Calculated properties

When a neutral vacancy on the Cu sublattice in Cu3VSe4 in #215 is calculated with DFT-r2SCAN, the M_tot(with vacancy) − M_tot(pristine) is 0.00 Bohr magnetons.

When CsYMo2O8 in P2/c is calculated with DFT-r2SCAN, the magnetic moment is 0.00 μ_B/atom.

When AgCuCdGeSe4 in #82 is calculated with DD-r2SCANH with spin-orbit coupling, the theoretical E_gap is 0.59 eV.

When CoTi7V16O32 in #121 is calculated with r2SCAN+U, the volume per atom is 11.0 A^3/atom.

When Ti2AsTe2 in #166 is calculated with DFT-r2SCAN, the D_calc is 5.91 g/cm^3, the E_compound − E_competing phases is -3 meV per atom, the cohesive energy E_c is 4.28 eV/atom and the electronic DOS g(E_F) is 0.45 per eV per atom.

When LiGe3P3 in #55 is calculated with DFT-r2SCAN, the static relative permittivity ε_r screening a point charge is 14.0.

When nevskite (BiSe) in P-3m1 is calculated with r2SCAN+rVV10, the modulus of rigidity is 19 GPa and the Young's modulus of elasticity is 48 GPa.

We ran DFT-r2SCAN on LiSr4B3N6(110) in #229 (remark: may be polar) and found that its surface energy γ is 1.30 J/m^2.

When Bi2TiO5 in #62 is calculated with DFT-r2SCAN, the electronic part of the relative permittivity at the r²SCAN level is 5.32.

We ran DFT-HSE06 on La2NbO5 in Pnma and found that its magnetic moment is 0.12 μ_B/atom.

We ran r2SCAN+rVV10 on Tl6SnBr8(21-31) in #148 and found that its surface energy γ is 0.23 J/m^2.

When the (231) surface of FeIn3Al8Sb12 in P1 is calculated with r2SCAN+rVV10, the surface energy γ is 0.71 J/m^2.

We ran r2SCAN+rVV10 on NaTaSe2 in #194 and found that its formation energy per atom is -1.11 eV/atom.

We ran DFT-r2SCAN on a neutral vacancy on the O sublattice in double perovskite Ba2CoMoO6 and found that its M_tot(with vacancy) − M_tot(pristine) is 0.00 Bohr magnetons.

We ran DFT-r2SCAN on Mn11Si8 in #62 and found that its maximum local moment m_max is 3.31 Bohr magnetons, its net magnetization is 1.41 T, its spin polarization ratio at the Fermi energy (absolute value) is 27 % and its FM stabilisation energy against the most favourable competing order is 19 meV per magnetic atom.

When Fe8Co(631) in #139 is calculated with DFT-r2SCAN, the E_vac − E_F is 4.12 eV.